First-principles data

At the r²SCAN+rVV10 level, the reaction Hf-O + NH3 → Hf-NH2 + H-O of one molecule with one Hf-O bond in La2Hf2O7 glass (at one 2.03 Å bond picked for a low transition state, with the attacked Hf bonded to 6 O, and the leaving O to 1 Hf and 3 La at angles of 87°, 95° and 96° to the bond, in the product) (remark: a learned potential made the glass; other bonds change too; the attacked bond doesn't fully break) shows a leaving-group distance d(Hf–O_lg) at the attacked Hf of 2.41 Å, a Hf(attacked)–N(molecule) distance of 2.26 Å, a r(N_mol···H_transferred) of 2.35 Å and a distance between the leaving-group oxygen and the transferring hydrogen of 0.97 Å.